DFT results

| Compound | Symmetry | System | Functional | Surface energy [J/m²] |
|---|---|---|---|---|
| SnS2 (tin disulfide) | P63/mmc | (0001)-oriented surface, terminated by S over Sn | r²SCAN+rVV10 | 0.08 |
| orthorhombic Y2TiO5 | Pnma | (001) surface, ending in O over Y | r2SCAN | 1.40 |
| In2S3 | R-3c | (0001) surface, ending in In over 3 S | r2SCAN | 0.24 |
| AuCu3-type MgPd3 | - | (111)-oriented surface, terminated by MgPd3 over MgPd3 | r2SCAN | 1.37 |
| NdNbO4 (neodymium niobate) | C2/c | (11-1)-oriented surface, terminated by O over Nd | r2SCAN | 1.21 |
| Au1 K1 O8 S2 | C2/c | (110)-oriented surface, terminated by K over 2 O | r2SCAN | 0.19 |
| Ba2CaPt7B2 | R-3m | (10-11) surface, ending in half a plane of Ca over Pt | r2SCAN | 1.28 |
| M'-thulium tantalate | - | (001)-oriented surface, terminated by half a plane of O over O | r2SCAN | 1.35 |
| TiS3 (titanium trisulfide) | P21/m | (10-1)-oriented surface, terminated by S over 2 S | r²SCAN+rVV10 | 0.32 |
| In2 O5 Zn2 | R3m | (11-20)-oriented surface, terminated by In2 O5 Zn2 over In2 O5 Zn2 | r2SCAN | 0.94 |
| Cu4 Na1 Sb2 | R-3m | (10-11)-oriented surface, terminated by Cu over Sb | r2SCAN | 0.66 |
| Ge1 Ni1 O3 | Pmma | (201)-oriented surface, terminated by O over O and O | r²SCAN+U | 0.51 |
| In1 La3 O3 | C2/m | (010)-oriented surface, terminated by In1 La3 O3 over In1 La3 O3 | r2SCAN | 0.89 |
| downeyite (selenium dioxide) | - | (110)-oriented surface, terminated by half a plane of O over half a plane of Se, half a plane of O, half a plane of Se, 2 O, half a plane of O and Se | r²SCAN+rVV10 | 0.53 |
| Pb2HgCrO6 | P-1 | (011) surface, ending in Pb (out of PbO) over O (out of PbO) and Hg | r²SCAN+rVV10 | 0.45 |
| In2 La1 Rh1 | Cmcm | (010)-oriented surface, terminated by La over 2 In | r2SCAN | 0.94 |
| La2(SO4)3 (lanthanum sulfate) | C2/c | (100)-oriented surface, terminated by half a plane of O over S | r2SCAN | 0.56 |
| In4 Ir4 Sr3 | I-43m | (110)-oriented surface, terminated by half a plane of Sr over In | r2SCAN | 1.08 |
| AgAuP3 | C2/m | (111) surface, ending in half a plane of Ag over P | r2SCAN | 0.59 |
| Sr2InAlS5 | Cmc21 | (010) surface, ending in half a plane of S over S | r2SCAN | 0.54 |
| Au4 Ga1 | Cmmm | (001)-oriented surface, terminated by half a plane of Au over Au2Ga | r2SCAN | 0.82 |
| Lu1 Ni1 Sn4 | Cmmm | (130)-oriented surface, terminated by half a plane of Sn over Sn and Sn | r2SCAN | 0.68 |
| BiRhGeO6 | P-31c | (10-12) surface, ending in 2 O over 2 O and RhGe | r2SCAN | 0.69 |
| 1T-nickel ditelluride | P-3m1 | (0001)-oriented surface, terminated by Te over Ni | r²SCAN+rVV10 | 0.32 |
| Cl2 Fe2 O5 Sr3 | I4/mmm | (001)-oriented surface, terminated by Cl over Sr | r²SCAN+U | 0.12 |
| Ag2 Ca3 Sr2 | C2/m | (20-1)-oriented surface, terminated by Sr over Ca | r2SCAN | 0.49 |
| Ni1 O6 Sc1 Sr3 | C2/c | (001)-oriented surface, terminated by half a plane of Ni over O | r²SCAN+U | 1.42 |
| Y2WO6 (yttrium oxytungstate) | P212121 | (001)-oriented surface, terminated by 2 O over O | r2SCAN | 1.14 |
| Nb2C (diniobium carbide) | Pnma | (101)-oriented surface, terminated by Nb over Nb and Nb | r2SCAN | 2.89 |
| La3Ta2N5Se2 | I4/mmm | (110) surface, ending in half a plane of N over La3Ta2NSe2 | r2SCAN | 1.07 |
| C40 titanium disilicide | - | (0001)-oriented surface, terminated by TiSi2 over TiSi2 | r2SCAN | 1.88 |
| Fe2 Ga3 | P-3m1 | (11-20)-oriented surface, terminated by Fe2 Ga3 over Fe2 Ga3 | r2SCAN | 1.35 |